Calculated properties

We ran r²SCAN on a pair made of a Ga vacancy and Al at the Ga position in InGaZnO4 (indium gallium zinc oxide) [No. 10] (Ga and Zn ordered in rows, charge -3, C1 symmetry, local vibrational mode: the highest of 2 found about its light atoms, mainly a stretch of O-Al) (remark: its lab check passed, but had no case like this) and found that its harmonic isotopic shift on replacing ¹⁶O with ¹⁸O at a site 1.75 Å from the defect's Al is -29.5 1/cm.